SevenNet-0 (machine-learned potential) gives Ca3ZnF8 (Pm-3m, cubic) (remark: doubtful: the cell and its end members may not have kept one structure) an energy relative to the composition-weighted average of CaF2 and ZnF2 in their Fm-3m forms of 18.89 meV/atom.
rSCAN predicts that CaZnF4 (P4/mmm, tetragonal) (remark: doubtful: it includes the strain energy of another functional's geometry) has an energy relative to the composition-weighted average of CaF2 and ZnF2 in their Fm-3m forms of 42.01 meV/atom.
PBEsol predicts that CaZn3F8 (Pm-3m, cubic) (remark: doubtful: the cell and its end members may not have kept one structure) has an energy relative to the composition-weighted average of CaF2 and ZnF2 in their Fm-3m forms of 30.27 meV/atom.